DFT results

We ran PBEsol ΔSCF on r2SCAN+rVV10 geometries on an N atom (bonded to H and 2 C, and to Mo of the surface) of intact adsorbed HNEt2 on bare Mo(110) surface (coverage 0.89 × 10¹⁴ cm⁻²) (remark: not checked against measurements) and found that its core-level N 1s binding-energy shift (relative to N bonded to H and 2 C in gaseous HNEt2, after adding the adsorbate-free surface's work function) is 0.07 eV. When an N atom (in C2CoNO3; bonded to O and Co) of the adsorbed product of the step Co(CO)3(NO) → Co(CO)2(NO)* + CO on hydroxylated m-HfO2(-111) slab with 2.3 singly coordinated and 2.3 bridge-bonded OH groups per nm² of surface (coverage 0.76 × 10¹⁴ cm⁻²) is calculated with HSE06 ΔSCF on r2SCAN+rVV10 geometries (remark: not checked against measurements; the product may have lower forms; less sure, as electrons probably drifted into a level that the hole pulls down), the ΔEB(N 1s) referenced to gas-phase Co(CO)3(NO) (N bonded to O and Co) is -1.88 eV. We ran r2SCAN ΔSCF on HSE06 geometries on an N atom (bonded to 3 Ga at 1.81 to 1.88 Å; 3.0 Å from the defect's centre; 1.0 Å into the GaN from the interface at the N face (000-1) of GaN) at an N vacancy (charge +1; 3.3 Å into the GaN from the interface at the N face (000-1) of GaN) in a stack of GaN with Si3N4 films on its polar faces (remark: atoms' shifts narrowly missed their lab check; one small model of the interface) and found that its shift in the nitrogen 1s core-electron binding energy from its mean inside the pristine GaN is -0.12 eV. We ran r2SCAN ΔSCF on HSE06 geometries on an N atom (bonded to 1 H at 1.00 Å and 2 Si at 1.67 to 1.73 Å; bonded to the added H; 3.9 Å into the amorphous Si3N4 from the interface at the N face (000-1) of Al0.25Ga0.75N) at interstitial H (charge +1; 4.7 Å into the amorphous Si3N4 from the interface at the N face (000-1) of Al0.25Ga0.75N) in a stack of Si3N4 on the polar faces of Al0.25Ga0.75N (remark: atoms' shifts narrowly missed their lab check; one small model of the interface; includes this model's interface dipole) and found that its shift in the nitrogen 1s core-electron binding energy from its mean inside the pristine Al0.25Ga0.75N is 0.45 eV. We ran HSE06 ΔSCF on r2SCAN+rVV10 geometries on an N atom (bonded to 2 H and N) of intact adsorbed N2H4 on α-cristobalite SiO2(101) at a surface fluorine coverage of 4.9 nm⁻² (coverage 0.61 × 10¹⁴ cm⁻²) (remark: not checked against measurements) and found that its chemical shift ΔEb of the nitrogen 1s binding energy relative to nitrogen bonded to 2 hydrogen atoms and to nitrogen in N2H4 vapour is 1.26 eV. We ran PBEsol ΔSCF on r2SCAN geometries on substitutional silicon on the gallium site paired with substitutional zinc on the gallium site in wurtzite GaN in P63mc (charge 0, atom: N with 1 Si at 1.74 Å, 2 Ga at 1.96 to 1.97 Å and 1 Zn at 2.10 Å, 1.7 Å from the defect) (remark: such values missed their lab check) and found that its N 1s core-level binding energy shift from the defect-free crystal is 0.03 eV. We ran RPBE ΔSCF on r2SCAN+rVV10 geometries on an N atom (bonded to 2 H and C, and to Ir of the surface; donating 2 H bonds to O) of intact adsorbed MeNH2 on Ir(111) with one fcc-bound O atom per four top-layer Ir atoms (2×2 periodicity) (coverage 0.98 × 10¹⁴ cm⁻²) (remark: not checked against measurements) and found that its core-level N 1s binding-energy shift (relative to N bonded to 2 H and C in gaseous MeNH2, after adding the adsorbate-free surface's work function) is 0.32 eV. We ran HSE06 ΔSCF on r2SCAN geometries on iridium at an interstitial site in beta-Si3N4 (charge -3, atom: N with 4 Si at 1.80 to 1.95 Å, 2.8 Å from the defect) (remark: such values missed their lab check) and found that its N 1s BE shift referenced to the same crystallographic site in the pristine host is -3.00 eV and its N 1s BE shift referenced to the mean over N sites in the pristine host is -2.90 eV.